Task: estimate the DD-r²SCAN result for Si-site Cr in 4H-SiC (Si(k) site, total magnetization 2 μ_B (q = 0) and 3 μ_B (q = -1)) (remark: such values missed their lab check).
Answer: emission width at 0 K (electron capture at charge 0) 0.42 eV and emission width at 0 K (hole capture at charge -1) 0.41 eV

Task: estimate the rev-vdW-DF2 result for surface-bound C₂H₄ on silicon-terminated Mo₅Si₃(110).
Answer: shortest bond from adsorbate C to surface Si 1.92 Å, C-H bond length within the adsorbate 1.10 Å and C-C bond length within the adsorbate 1.55 Å

Q: What does PBEsol (partly with r²SCAN force constants) + T-matrix and Boltzmann transport give for Na at an interstitial site in cubic BAs (N_defect = 1e20 cm^-3, charge state +1, free-carrier scattering omitted) (remark: the same calculation in r2SCAN missed its lab check on dopants that give free carriers)?
A: The reduction of the lattice thermal conductivity at 300 K is 86 % and the added thermal resistivity at 300 K is 5.0 m K/kW.

Task: estimate the DFT-r2SCAN result for an O atom (bonded to 2 In and 2 Zn; 3.20 Å from the defect) at an O vacancy (charge +2; the missing O was bonded to 3 In and 1 Zn; nearest metals In at 2.4 Å, In at 2.5 Å, Zn at 2.7 Å, In at 2.9 Å and Zn at 3.1 Å) in In-Ga-Zn oxide (amorphous, 5:1:6 metal atomic ratio) (remark: not checked against measurements; a learned potential made the glass; without the cell's charged background, about 0.2 eV higher per unit of positive charge; with the core hole its sign may differ).
Answer: initial-state O 1s binding-energy shift (relative to its element's mean in the defect-free film) 0.34 eV and initial-state O 1s binding-energy shift (relative to the same atom without the defect) 0.07 eV

Q: What does r²SCAN+rVV10 give for an adatom of Cl on free-standing monolayer 2H-MoTe2 (remark: such values missed their lab check)?
A: The transition level above valence band (+1/0) is 0.18 eV, the transition level below conduction band (+1/0) is 0.99 eV, the transition level relative to the vacuum level (+1/0) is -4.89 eV, the transition level above valence band (0/-1) is 0.44 eV, the transition level below conduction band (0/-1) is 0.73 eV and the transition level relative to the vacuum level (0/-1) is -4.63 eV.

Q: What does RPBE + defect scattering theory give for a missing Si atom in ZrSi₂ (Cmcm) (Si site, Wyckoff 4c, nearest neighbor Si, dNN = 2.39 Å) (remark: not checked against measurements; may not be converged with the cell's size)?
A: The residual resistivity in the dilute limit (averaged over directions) is 31.9 μΩ cm per at.%.

Task: estimate the r²SCAN+rVV10 on rescaled PBEsol geometries result for the (5 -1 1)-oriented surface of TiN (Fm-3m) (unreconstructed vicinal with (100) terraces, minimum-energy edge termination in PBEsol with chemical potentials halfway between their limits, least coordinated site 3-coordinate N, 0.5 extra N per repeat compared with bulk and terraces) (remark: not checked against measurements).
Answer: surface energy (chemical potentials midway between the pure elements' limits) 2.35 J/m2

Task: estimate the DFT-r2SCAN result for B on Si's site next to In on Si's site in diamond cubic Si (Fd-3m) (charge 0, C3v symmetry, atom: the defect's B, with 3 Si and 1 In as neighbours) (remark: the structure may be metastable in r2SCAN; the ground state's spin is unsure; a nearby empty level may soften the modes too much).
Answer: on-site force constant (stiffest axis, with all other atoms held) 15.3 eV/Å², on-site force constant (middle axis, with all other atoms held) 14.3 eV/Å² and on-site force constant (softest axis, with all other atoms held) 5.36 eV/Å²

Q: What does transition-state theory on r²SCAN+rVV10 give for the reaction O-H* + RuCpEt(CO)2 → O-RuEt(CO)2* + CpH (RuCpEt(CO)2 = dicarbonyl(cyclopentadienyl)(ethyl)ruthenium) on SiOCH, modeled as methylated amorphous SiO₂ with 2.8 Si-CH₃ and 1.4 OH per nm² (surface cell area 1.45 nm², p = 10 Pa) (remark: this method missed its lab check on sticking probabilities; one patch of a glass that a learned potential made; the slab may have a lower form)?
A: The Arrhenius activation energy of the reaction from the adsorbed state (250 °C) is 1.16 eV, the log10 of the prefactor of the reaction from the adsorbed state in s⁻¹ (250 °C) is 12.8, the log10 of the rate constant of the reaction from the adsorbed state in s⁻¹ (250 °C) is 1.7, the log10 of the reverse rate constant in s⁻¹ (250 °C) is 10.5 and the log10 of the reaction probability per collision (250 °C) is -12.3.

Q: What does RPBE//rev-vdW-DF2 give for CHCCHCCH* dissociation to CHCCH* + CHC* on RuAl(100)-Al (remark: not checked against measurements)?
A: The reaction energy (each species adsorbed separately) is 0.74 eV.

Task: estimate the PBEsol on HSE06 geometries result for a defect pair of a missing Al atom and Al-site Ge in alpha-Al₂O₃ (R-3c) (charge 0, spin 1, about C1 symmetry, nucleus: Al with 6 O at 1.82 to 2.00 Å, 1.93 Å from the atom with the most spin) (remark: the ground state is unsure; the isotropic part lacks core polarization).
Answer: isotropic ²⁷Al hyperfine coupling a -9.15 MHz and axial ²⁷Al hyperfine coupling b (A∥ = a + 2b) 0.41 MHz

Q: What does HSE06 on r²SCAN geometries give for an O atom (neighbours Ga at 1.87 Å (which has 4 O), Zn at 1.98 Å (4 O), In at 2.14 Å (5 O), Ga at 2.20 Å (5 O); 2.88 Å from the defect) at an O vacancy holding one H (charge 0; as H on metal; the missing O was bonded to 3 In; nearest metals In at 2.1 Å, In at 2.1 Å, In at 2.2 Å, Zn at 2.9 Å and Ga at 3.5 Å) in InGaZnO₄ quenched into the amorphous state at 3 K ps⁻¹ (remark: a learned potential made the glass; it may ionize in a larger cell; this form is never the stable one in HSE06)?
A: The net s spin on the atom (in its PAW sphere) is 0.005 electrons and the net p spin on the atom (in its PAW sphere) is 0.026 electrons.

Task: estimate the B2GP-PLYP-D3(BJ)//ωB97X-D3(BJ) result for gaseous SiHMe (name: hydrido(methyl)silicon) (remark: not checked against measurements).
Answer: vertical ionization energy 8.61 eV, adiabatic ionization energy 8.18 eV, vertical electron affinity 0.59 eV and anion vertical detachment energy 0.71 eV

Q: What does r²SCAN+rVV10 give for CH4 adsorbed on bare Rh(111) (coverage 1.01 per nm², intact)?
A: The deformation energy of the surface is 0.00 eV, the deformation energy of the adsorbate is 0.00 eV, the interaction energy of the deformed adsorbate and surface is -0.21 eV, the nonlocal dispersion term of the adsorption energy is -0.14 eV, the zero-point energy change on adsorption is 0.00 eV and the highest harmonic wavenumber of the adsorbate is 3135 cm-1.

Task: estimate the r²SCAN+rVV10 result for Zn-Zr co-doped wurtzite AlN with 8.33% Zn and 8.33% Zr on the cation sites (film orientation (0001), 0% biaxial strain, Al₄₀Zn₄Zr₄N₄₈ simulation cell, one quasi-random structure).
Answer: effective coordination number of Al 4.0, mean bond length of Al 1.895 Å, effective coordination number of Zn 3.9, mean bond length of Zn 2.036 Å, effective coordination number of Zr 4.0 and mean bond length of Zr 2.056 Å

Q: What does r²SCAN ΔSCF on r²SCAN+rVV10 geometries give for an O atom (bonded to C, and to 2 Mo of the surface) of intact adsorbed HCOOH on clean Mo(110) (surface coverage 0.89 nm⁻²) (remark: not checked against measurements)?
A: The core-level O 1s binding-energy shift (relative to O bonded to C in gaseous HCOOH, after adding the adsorbate-free surface's work function) is -2.94 eV, the initial-state part of the O 1s shift (relative to O bonded to C in gaseous HCOOH, after adding the adsorbate-free surface's work function) is 1.43 eV and the final-state (screening) part of the O 1s shift (relative to O bonded to C in gaseous HCOOH, after adding the adsorbate-free surface's work function) is -4.37 eV.